Computed values

Compound; Symmetry; Case; Functional; Result
ordered ThSe1.5S1.5; Pm, #6; -; r²SCAN+D3(BJ); bulk elastic modulus 32 GPa
(11-20)-oriented AlCu surface; R-3m, #166; film 8.3 angstroms in thickness; GGA-PBEsol; density of electronic states g(E) within roughly 0.2 eV on either side of the Fermi level 0.442 states/eV per atom
ordered Sn0.5Si0.5O2; Pmmm, #47; -; MACE-MPA-0 (machine-learned potential); "G_Hill 112.5 GPa; Young's modulus (Voigt–Reuss–Hill average) 286.6 GPa; Hill-averaged Poisson ratio 0.274; aggregate compressional wave velocity VP 8.042 km/s; S-wave velocity of the polycrystalline material 4.485 km/s; Debye temperature from elastic constants 680.3 K"
(001)-oriented cubic RbBH4 surface; F-43m, #216; film 10.4 angstroms in thickness; GGA-PBEsol; conduction band minimum below the vacuum level 0.7 eV